DFT results

PET-MAD, harmonic, on a structure that the potential relaxed and DFT didn't gives SnSrO<sub>2</sub> (space group Pbca) a lowest zone-center optical phonon frequency (MLIP, imaginary shown as negative) of 25 cm-1, a maximum phonon frequency at Γ from a machine-learned interatomic potential (no NAC) of 619 cm-1, a lowest phonon frequency at cell-doubling wavevectors from a machine-learning potential (negative if imaginary) of 16 cm-1, an imaginary soft-mode frequency from an ML potential (most negative value, 0 if none) of 0 cm-1, a phonon ω<sub>max</sub> (MLIP) of 624 cm-1 and an average vibrational frequency calculated with a machine-learned force field of 254 cm-1. a learned potential, harmonic, on a structure that the potential relaxed and DFT didn't predicts that V<sub>2</sub>BaO<sub>2</sub>F<sub>8</sub> (space group P-1) has a lowest zone-center optical phonon frequency (MLIP, imaginary shown as negative) of 17 cm-1, a maximum phonon frequency at Γ from a machine-learned interatomic potential (no NAC) of 1089 cm-1, a lowest phonon frequency at cell-doubling wavevectors from a machine-learning potential (negative if imaginary) of 7 cm-1, an imaginary soft-mode frequency from an ML potential (most negative value, 0 if none) of 0 cm-1, a phonon ω<sub>max</sub> (MLIP) of 1089 cm-1 and an average vibrational frequency calculated with a machine-learned force field of 316 cm-1. PET-MAD, harmonic, on a structure that the potential relaxed and DFT didn't gives Ca2OSe (space group Pmmn) a lowest zone-center optical phonon frequency (MLIP, imaginary shown as negative) of 76 cm-1, a maximum phonon frequency at Γ from a machine-learned interatomic potential (no NAC) of 418 cm-1, a lowest phonon frequency at cell-doubling wavevectors from a machine-learning potential (negative if imaginary) of 45 cm-1, an imaginary soft-mode frequency from an ML potential (most negative value, 0 if none) of 0 cm-1, a phonon ω<sub>max</sub> (MLIP) of 538 cm-1 and an average vibrational frequency calculated with a machine-learned force field of 221 cm-1. PET-OMat, harmonic, on a structure that the potential relaxed and DFT didn't gives HfZn<sub>4</sub>N<sub>4</sub> (space group C2/m) a lowest zone-center optical phonon frequency (MLIP, imaginary shown as negative) of 56 cm-1, a maximum phonon frequency at Γ from a machine-learned interatomic potential (no NAC) of 681 cm-1, a lowest phonon frequency at cell-doubling wavevectors from a machine-learning potential (negative if imaginary) of 23 cm-1, an imaginary soft-mode frequency from an ML potential (most negative value, 0 if none) of 0 cm-1, a phonon ω<sub>max</sub> (MLIP) of 713 cm-1 and an average vibrational frequency calculated with a machine-learned force field of 292 cm-1. PET-MAD, harmonic, on a structure that the potential relaxed and DFT didn't gives LaAg3Sb2 (space group P4/nmm) a lowest zone-center optical phonon frequency (MLIP, imaginary shown as negative) of 7 cm-1, a maximum phonon frequency at Γ from a machine-learned interatomic potential (no NAC) of 153 cm-1, a lowest phonon frequency at cell-doubling wavevectors from a machine-learning potential (negative if imaginary) of 3 cm-1, an imaginary soft-mode frequency from an ML potential (most negative value, 0 if none) of 0 cm-1, a phonon ω<sub>max</sub> (MLIP) of 157 cm-1 and an average vibrational frequency calculated with a machine-learned force field of 95 cm-1. a learned potential, harmonic, on a structure that the potential relaxed and DFT didn't predicts that Sr(CF4)6(PF6)2 (space group R-3) has a lowest zone-center optical phonon frequency (MLIP, imaginary shown as negative) of 11 cm-1, a maximum phonon frequency at Γ from a machine-learned interatomic potential (no NAC) of 1356 cm-1, a lowest phonon frequency at cell-doubling wavevectors from a machine-learning potential (negative if imaginary) of 12 cm-1, an imaginary soft-mode frequency from an ML potential (most negative value, 0 if none) of 0 cm-1, a phonon ω<sub>max</sub> (MLIP) of 1363 cm-1 and an average vibrational frequency calculated with a machine-learned force field of 489 cm-1. PET-MAD, harmonic, on a structure that the potential relaxed and DFT didn't predicts that Zr<sub>2</sub>CuN<sub>3</sub> (space group Immm) has a lowest zone-center optical phonon frequency (MLIP, imaginary shown as negative) of 41 cm-1, a maximum phonon frequency at Γ from a machine-learned interatomic potential (no NAC) of 673 cm-1, a lowest phonon frequency at cell-doubling wavevectors from a machine-learning potential (negative if imaginary) of -17 cm-1, an imaginary soft-mode frequency from an ML potential (most negative value, 0 if none) of -46 cm-1 and a phonon ω<sub>max</sub> (MLIP) of 778 cm-1. PET-MAD, harmonic, on a structure that the potential relaxed and DFT didn't gives BiSr<sub>3</sub>O<sub>5</sub> (space group Pm) a lowest zone-center optical phonon frequency (MLIP, imaginary shown as negative) of 62 cm-1, a maximum phonon frequency at Γ from a machine-learned interatomic potential (no NAC) of 601 cm-1, a lowest phonon frequency at cell-doubling wavevectors from a machine-learning potential (negative if imaginary) of 37 cm-1, an imaginary soft-mode frequency from an ML potential (most negative value, 0 if none) of 0 cm-1, a phonon ω<sub>max</sub> (MLIP) of 616 cm-1 and an average vibrational frequency calculated with a machine-learned force field of 253 cm-1. PET-MAD, harmonic, on a structure that the potential relaxed and DFT didn't predicts that Bi<sub>4</sub>NiY<sub>2</sub> (space group Pccm) has a lowest zone-center optical phonon frequency (MLIP, imaginary shown as negative) of 27 cm-1, a maximum phonon frequency at Γ from a machine-learned interatomic potential (no NAC) of 169 cm-1, a lowest phonon frequency at cell-doubling wavevectors from a machine-learning potential (negative if imaginary) of 17 cm-1, an imaginary soft-mode frequency from an ML potential (most negative value, 0 if none) of 0 cm-1, a phonon ω<sub>max</sub> (MLIP) of 175 cm-1 and an average vibrational frequency calculated with a machine-learned force field of 93 cm-1. PET-MAD, harmonic, on a structure that the potential relaxed and DFT didn't predicts that SrZn2MoN4 (space group Pmn21) has a lowest zone-center optical phonon frequency (MLIP, imaginary shown as negative) of 94 cm-1, a maximum phonon frequency at Γ from a machine-learned interatomic potential (no NAC) of 876 cm-1, a lowest phonon frequency at cell-doubling wavevectors from a machine-learning potential (negative if imaginary) of 60 cm-1, an imaginary soft-mode frequency from an ML potential (most negative value, 0 if none) of 0 cm-1, a phonon ω<sub>max</sub> (MLIP) of 881 cm-1 and an average vibrational frequency calculated with a machine-learned force field of 349 cm-1. PET-MAD, harmonic, on a structure that the potential relaxed and DFT didn't predicts that AlSnN (space group P3m1) has a lowest zone-center optical phonon frequency (MLIP, imaginary shown as negative) of 6 cm-1, a maximum phonon frequency at Γ from a machine-learned interatomic potential (no NAC) of 826 cm-1, a lowest phonon frequency at cell-doubling wavevectors from a machine-learning potential (negative if imaginary) of 3 cm-1, an imaginary soft-mode frequency from an ML potential (most negative value, 0 if none) of 0 cm-1, a phonon ω<sub>max</sub> (MLIP) of 833 cm-1 and an average vibrational frequency calculated with a machine-learned force field of 366 cm-1. PET-MAD, harmonic, on a structure that the potential relaxed and DFT didn't predicts that RhSbTeO<sub>6</sub> (space group P2<sub>1</sub>) has a lowest zone-center optical phonon frequency (MLIP, imaginary shown as negative) of 27 cm-1, a maximum phonon frequency at Γ from a machine-learned interatomic potential (no NAC) of 754 cm-1, a lowest phonon frequency at cell-doubling wavevectors from a machine-learning potential (negative if imaginary) of 10 cm-1, an imaginary soft-mode frequency from an ML potential (most negative value, 0 if none) of 0 cm-1, a phonon ω<sub>max</sub> (MLIP) of 761 cm-1 and an average vibrational frequency calculated with a machine-learned force field of 374 cm-1. PET-OMat, harmonic, on a structure that the potential relaxed and DFT didn't predicts that AlSmSF<sub>4</sub> (space group C2/m) has a lowest zone-center optical phonon frequency (MLIP, imaginary shown as negative) of 31 cm-1, a maximum phonon frequency at Γ from a machine-learned interatomic potential (no NAC) of 649 cm-1, a lowest phonon frequency at cell-doubling wavevectors from a machine-learning potential (negative if imaginary) of 22 cm-1 and a phonon ω<sub>max</sub> (MLIP) of 690 cm-1. PET-MAD, harmonic, on a structure that the potential relaxed and DFT didn't predicts that Y<sub>2</sub>Ba<sub>3</sub>P<sub>4</sub> (space group C2/c) has a lowest zone-center optical phonon frequency (MLIP, imaginary shown as negative) of 46 cm-1, a maximum phonon frequency at Γ from a machine-learned interatomic potential (no NAC) of 303 cm-1, a lowest phonon frequency at cell-doubling wavevectors from a machine-learning potential (negative if imaginary) of 30 cm-1, an imaginary soft-mode frequency from an ML potential (most negative value, 0 if none) of 0 cm-1, a phonon ω<sub>max</sub> (MLIP) of 314 cm-1 and an average vibrational frequency calculated with a machine-learned force field of 151 cm-1. PET-MAD, harmonic, on a structure that the potential relaxed and DFT didn't gives Cu2AuGe (space group Pmma) a lowest zone-center optical phonon frequency (MLIP, imaginary shown as negative) of 9 cm-1, a maximum phonon frequency at Γ from a machine-learned interatomic potential (no NAC) of 304 cm-1, a lowest phonon frequency at cell-doubling wavevectors from a machine-learning potential (negative if imaginary) of 4 cm-1, an imaginary soft-mode frequency from an ML potential (most negative value, 0 if none) of 0 cm-1, a phonon ω<sub>max</sub> (MLIP) of 304 cm-1 and an average vibrational frequency calculated with a machine-learned force field of 144 cm-1. PET-MAD, harmonic, on a structure that the potential relaxed and DFT didn't gives HfYGe<sub>2</sub>N<sub>5</sub> (space group Pnma) a lowest zone-center optical phonon frequency (MLIP, imaginary shown as negative) of 49 cm-1, a maximum phonon frequency at Γ from a machine-learned interatomic potential (no NAC) of 863 cm-1, a lowest phonon frequency at cell-doubling wavevectors from a machine-learning potential (negative if imaginary) of 35 cm-1, an imaginary soft-mode frequency from an ML potential (most negative value, 0 if none) of 0 cm-1, a phonon ω<sub>max</sub> (MLIP) of 863 cm-1 and an average vibrational frequency calculated with a machine-learned force field of 402 cm-1.